r2SCAN meta-GGA run on Cu2SiTe4 [P-42m], Sb substituting for Cu, 1 in 8 finished: lattice constant c = 5.578 Å, mean distance from the doped site to its 4 nearest neighbours = 2.881 Å, change in volume per atom = 2.754 %
HSE06 hybrid DFT run on CuZnCr4S8 [I-4m2], neutral Cu self-interstitial (Cu(i)), 28-atom simulation cell, with respect to the elemental phases (remark: doubtful: it includes the strain energy of another functional's geometry) finished: formation energy = 0.0 eV
HSE12s run on CuPtSb(010) [Cmce], film 12.0 angstroms in thickness finished: theoretical band gap = 0.0 eV
PET-OMAD-S (machine-learned potential) run on Y4ScAg5 [P4/mmm] finished: elastic constant C44 = 37.04 GPa, Poisson's ratio (Hill average) = 0.326, longitudinal speed of sound in a polycrystal = 3.926 km/s, transverse speed of sound in a polycrystal = 1.996 km/s, elastic Debye temperature = 236.9 K
r2SCAN meta-GGA run on CoPd [P3m1], Zn substituting for Co (site 1 of 6), 5.56% Zn finished: density of states within about 0.4 eV of the Fermi level = 0.874 states/eV per atom, spin polarisation near the Fermi level = -55.39 %, net spin moment of the cell = 37.74 μB, largest spin moment on one atom = 2.088 μB
HSEsol run on Co2Pt [C2/m], (100) surface, 7.7 Å film finished: theoretical band gap = 0.0 eV
PET-OMat-S (machine-learned potential) run on Zr4FeCo [I422], neutral Co-on-Fe antisite (Co(Fe)), 24-atom simulation cell, with respect to the elemental phases finished: formation energy = -0.4 eV
r2SCAN meta-GGA run on HfTi2V2N5 [I4/mmm] finished: formation energy = -1.6 eV/atom
DFT (PBEsol) run on LaSnBi2 [P4/mmm], neutral Bi-on-Sn antisite (Bi(Sn)), 32-atom simulation cell, with respect to the elemental phases finished: formation energy = -0.1 eV
rVV10 run on Hf3Zr2S6Se4 [P3m1], neutral Hf vacancy (next to 6 Se), 45-atom cell (remark: doubtful: the moment doesn't fit the electron count, so bands are partly filled on this k-mesh) finished: net spin moment of the cell = 1.72 μB, largest spin moment on one atom = 0.212 μB
MACE-MPA-0 (machine-learned potential) run on MgZrIrIn(110) [F-43m], film 4.6 angstroms in thickness finished: surface energy = 1.0 J/m2
r²SCANh run on KAgReBr3Cl3 [P1] finished: largest spin moment on one atom = 2.581 μB
r²SCAN+D3(BJ) run on Sb2Se2Te [R3m], substitutional As impurity at the Se site (As(Se)) (6-fold site), 1 out of 14 finished: substitution energy = 1.1 eV
vdW-DF-cx run on La2Ti2O7(110) [C2/m], film 17.3 angstroms in thickness (remark: doubtful: it includes the strain energy of another functional's geometry) finished: surface energy = 1.0 J/m2
WC run on Ba3CrN3 [P63/m], substitutional C impurity at the N site (C(N)), 1 out of 12 (remark: doubtful: it includes the strain energy of another functional's geometry) finished: substitution energy = 2.9 eV
MACE-MPA-0 (machine-learned potential) run on Ti2Ta2Zn [Fmmm] finished: volume = 17 Å³/atom
r2SCAN meta-GGA run on Ruddlesden-Popper Sr2TiO4 [I4/mmm] finished: lattice constant a = 3.895 Å, lattice constant c = 12.61 Å, density = 4.984 g/cm³, mean distance to the nearest neighbour = 2.113 Å, mean distance from Ti to its 6 nearest neighbours = 1.962 Å; vs observed: a = 3.876, c = 12.561 Å (tetragonal layered perovskite, powder, from SrCO3 + TiO(OH)2, annealed 1100 C, X-ray diffraction), density 4.7 g/cm³
DFT (PBEsol) run on Au3Bi5Sb [P31m], neutral B in an interstitial position (B(i)), 27-atom simulation cell, with respect to the elemental phases finished: formation energy = 1.9 eV
MGGAC run on Tl2CdGeS4(100) [I-42m], film 3.8 angstroms in thickness finished: electron affinity = 4.7 eV
r2SCAN meta-GGA run on Co3Si [P63/mmc], substitutional Re impurity at the Co site (Re(Co)), 1 out of 18 finished: density of states within about 0.4 eV of the Fermi level = 1.052 states/eV per atom
DD-r²SCANH run on BaPbZr2O6 [Cm], substitutional N impurity at the O site (N(O)) (site 2 of 4), 1 out of 24 finished: theoretical gap between filled and empty levels = 2.651 eV, net spin moment of the cell = 1 μB, largest spin moment on one atom = 0.743 μB
PBEsol+DMFT run on TiNb2Mo6(001) [P-1], film 15.1 angstroms in thickness finished: largest lasting moment of a d shell in the paramagnet = 0.144 μB, largest instantaneous moment of a d shell = 1.807 μB, mass enhancement of the quasiparticles = 1.122
rSCAN run on MnZn [Pm-3m] finished: density of states within about 0.4 eV of the Fermi level = 0.484 states/eV per atom, spin polarisation near the Fermi level = -41.73 %, largest spin moment on one atom = 3.870 μB; vs observed: Mn0.50Zn0.50 (alloy, β1, CsCl type, Pm-3m): ordered moment 3.4 μB (for Mn, canted, total Mn moment, neutron diffraction)
r2SCAN meta-GGA run on CaW2B6 [Immm] finished: density of states within about 0.4 eV of the Fermi level = 0.266 states/eV per atom
PET-OMAD-S (machine-learned potential) run on Ti4CSb2 [I4/mmm] finished: elastic constant C44 = 20.22 GPa, Poisson's ratio (Hill average) = 0.333, longitudinal speed of sound in a polycrystal = 4.996 km/s, transverse speed of sound in a polycrystal = 2.501 km/s, elastic Debye temperature = 325.7 K
r2SCAN meta-GGA run on ScNi4Cu [F-43m], neutral Ni vacancy (V(Ni)), 24-atom supercell finished: mean outward shift of the defect site's first shell of neighbours = -0.037 Å, largest shift of a host atom = 0.052 Å
DFT (PBEsol) run on CsRbHCl [R3m] (remark: without LO-TO splitting) finished: highest zone-center phonon frequency = 549 cm-1
DFT (PBEsol) run on BeZnS2(100) [Pna21], film 12.4 angstroms in thickness finished: electron affinity = 3.1 eV
SevenNet-l3i5 (machine-learned potential) run on ZrSnPt3Se10 [P3m1], neutral Se vacancy (site 5 of 10), 45-atom cell, from the pure elements (remark: doubtful: it includes the strain energy of another functional's geometry) finished: formation energy = 0.8 eV
DD-r²SCANH run on SrCaHf2O6 [Imm2] finished: theoretical widest gap near the Fermi level = 6.817 eV, theoretical gap between filled and empty levels = 6.817 eV
HSE06 hybrid DFT run on In2Al [C2/c] (remark: doubtful) finished: density of states within about 0.4 eV of the Fermi level = 0.366 states/eV per atom
DFT (PBEsol) run on CaLa, (110) film, about 10 Å thick ({100} on the underlying cubic axes), with Sr for the outermost Ca finished: mean distance to the nearest neighbour = 3.558 Å, height between the outermost atoms = 8.774 Å, distance from a replaced site to the nearest atom of the rest of the film = 3.906 Å